First-principles data

Formula & Symmetry & Theory & ΔE_mix vs. Pnma LaInO3 and Pnma BiInO3 [meV/atom] \\
\hline
LaBi3In4O12 (lanthanum bismuth indium oxide) & Pm, No. 6 & r²SCAN & 2.295 \\